Simulation summary

LDA predicts that the Pb3Sn2S3Se2 (110) surface (I4mm, No. 107) (11.8 Å thick) has an electron affinity (EA) of 3.65 eV. GGA-PBEsol predicts that a sheet of WSSe (Pmma) (4 layers) has an electron affinity (EA) of 3.98 eV.